First-principles data

[PBEsol+DMFT] CoInMn₂ [F4̄3m, No. 216]: maximum PM-phase persistent d-shell moment = 3.273 μB, instantaneous d-shell moment (maximum over sites) = 3.494 μB